First-principles data

Within DFT (PBEsol), VFe2Pt3 [P4/mmm] is found to have a ΔEf of -0.34 eV per atom.
Sn3Si5 [P3m1] was studied in DFT (r2SCAN), where its ΔEf equals 0.20 eV per atom.
Within BLYP, soda ash [P63/mmc] (remark: doubtful: it includes the strain energy of another functional's geometry) is found to have a ΔEf of -1.79 eV per atom. In the lab, Na2CO3 (C2/m) shows a formation enthalpy of -1131 kJ/mol (298 K).
Within hybrid DFT (HSE06), PtCu2Al [C2/m] (remark: doubtful: it includes the strain energy of another functional's geometry) is found to have a ΔEf of -0.52 eV per atom.